## Si(111):H with one H per top Si, etch step (*Si)SiBr3 → *SiBr + SiBr2(g) (SiBr2 leaving), cell area 1.15 nm²
r2SCAN+rVV10 results
bond distance of the new Si–Br bond in the final state: 2.26 Å

## α-cristobalite SiO2(101) with 4.9 ≡Si-OH per nm² (one OH per surface Si bearing it), etch step (*O)3Si(OH) + HBr(g) → (*O)3SiBr + H2O(g) (HBr replacing OH), cell area 1.63 nm²
r2SCAN+rVV10 results
bond distance of the new Si–Br bond in the final state: 2.21 Å